Compound, Case, Functional, Remark, Energy change on reactive adsorption of the gas-phase molecule (negative if exothermic) [eV]
SiBr4 adsorbed on the clean Mo(110) surface, "coverage 0.89 per nm², reacted: split into SiBr (on Mo) and 3 × Br (on Mo), 3 Br-Si bonds opened", vdW-DF2, the same calculation in r2SCAN+rVV10 missed its lab check, -5.44